Calculated properties

## NaPbClF2 (Cmcm)
r²SCAN results
calculated least direct gap with spin-orbit coupling: 4.59 eV

## Ta₄Co₅As₅ (I4̄, #82)
HSE results
calculated least direct gap: 1.95 eV
calculated band gap with spin-orbit coupling: 1.84 eV
calculated least direct gap with spin-orbit coupling: 1.94 eV

## CuGeTeO₆ (C2/c, #15)
HSE results
calculated band gap: 3.8 eV

## Pd₄ZnAl₃ (R3̄m, #166)
r²SCAN results
colour CIELAB (L*): 84
colour CIELAB (a*): 5
colour CIELAB (b*): 48
colour CIELAB (C*): 48

## SiO2 (P6222)
r²SCAN results
distance to the next valence band: 0.00 eV

## Ta₂W₅Mo₅ (C2/m, #12)
r²SCAN results
formation energy: -0.1 eV per atom

## AgCrZrS₄ (P2₁/m, #11)
r²SCAN results
formation energy: -1.1 eV per atom

## Rb₂UO₂S₂ (C2/m, #12)
r2SCAN+rVV10 shifted to the HSE06 gap results
refractive index at long wavelengths: 2.05
electronic permittivity: 4.22
refractive index at 589 nm: 2.21
birefringence at long wavelengths: 0.315
birefringence at 589 nm: 0.522
Abbe number: 5.9